InGa4As2Sb3 (R3m), (11-20) surface, 4.3 Å film
functional: GGA-PBEsol
calculated electronic band gap: 1.1 eV